Computed values

ordered Au2MgSi0.5Ge0.5S3Se in Cm, #8 by SG4 (remark: doubtful: it relaxed to a cell whose proportions differ from the given one's by over 8%) → ΔE_mix vs. Cm Au2MgSiS3Se and Cm Au2MgGeS3Se 0.582 meV/atom